First-principles data

* CoPt4 [#139], Cu substitutional on Co (Cu_Co), 1 out of 5: DFT-HSE06 density of states within about 0.4 eV of the Fermi level 0.615 states/eV per atom, spin polarisation near the Fermi level -22.24 %, net spin moment of the cell 14.48 μB, largest spin moment on one atom 2.401 μB
* Hf3Ti2Se8Te2 [#8]: rev-vdW-DF2 density of states within about 0.4 eV of the Fermi level 0.292 states/eV per atom